Q: What does MACE-MPA-0 (machine-learned potential) give for Cu4SSeTe2 (P3m1) (+3% biaxial strain in the (10-10) plane) (remark: without LO-TO splitting)?
A: The ω_max(Γ) is 246 cm⁻¹.

Q: What does DFT-PBEsol give for ScCuOTe (P4/nmm) (remark: without LO-TO splitting)?
A: The ω_max(Γ) is 518 cm⁻¹.

Task: estimate the PET-OMat-S (machine-learned potential) result for SrGe2S3 (P-3m1) (remark: without LO-TO splitting).
Answer: ω_max(Γ) 256 cm⁻¹

Task: estimate the optB88-vdW result for Hf2GeN (P63/mmc) (remark: without LO-TO splitting).
Answer: ω_max(Γ) 512 cm⁻¹

Q: What does DFT-PBEsol give for KSbTe2 (R-3m) (remark: without LO-TO splitting)?
A: The ω_max(Γ) is 157 cm⁻¹.

Q: What does PET-MAD-S 1.6 (machine-learned potential) give for Mg2NiN2 (C2/m) ((001) plane strained biaxially by +3%, remaining dimensions unchanged) (remark: without LO-TO splitting)?
A: The ω_max(Γ) is 693 cm⁻¹.

Q: What does hybrid DFT (HSE06) give for RuPt3 (Pm-3m) (remark: without LO-TO splitting)?
A: The ω_max(Γ) is 196 cm⁻¹.

Task: estimate the PET-MAD-S 1.6+D3(BJ) (machine-learned potential) result for Mg2SiTe4 (I-42m) (remark: without LO-TO splitting).
Answer: ω_max(Γ) 365 cm⁻¹

Task: estimate the DFT-PBEsol result for ReNi8 (I4/mmm) (remark: without LO-TO splitting).
Answer: ω_max(Γ) 301 cm⁻¹

Task: estimate the DFT-PBEsol result for alpha-PbO2-type SnO2 (+1.6% isotropic strain within the (001) plane) (remark: without LO-TO splitting).
Answer: ω_max(Γ) 691 cm⁻¹
In the lab, unstrained SnO2 (rutile, P42/mnm) shows a highest zone-centre phonon of 777 cm⁻¹ (single crystal, B2g mode).

Q: What does DFT (r2SCAN) give for Li2TlAsI6 (R-3) (remark: without LO-TO splitting)?
A: The ω_max(Γ) is 236 cm⁻¹.

Q: What does hybrid DFT (HSE06) give for Ta2Si (I4/mcm) (+2.4% strain along [100], no Poisson relaxation) (remark: without LO-TO splitting)?
A: The ω_max(Γ) is 433 cm⁻¹.

Q: What does HISS give for MgScPtCu (F-43m) (remark: without LO-TO splitting)?
A: The ω_max(Γ) is 286 cm⁻¹.

Task: estimate the DFT (r2SCAN) result for Heusler TiCo2Al (Fm-3m) (uniaxial [110] strain of -1%) (remark: without LO-TO splitting).
Answer: ω_max(Γ) 361 cm⁻¹

Q: What does PET-MAD-S 1.6 (machine-learned potential) give for SrHgSn (P6_3mc) (+2% strain along [0001], no Poisson relaxation) (remark: without LO-TO splitting)?
A: The ω_max(Γ) is 129 cm⁻¹.

Task: estimate the HISS result for Hf2PdSb3 (P-4m2) (remark: without LO-TO splitting).
Answer: ω_max(Γ) 176 cm⁻¹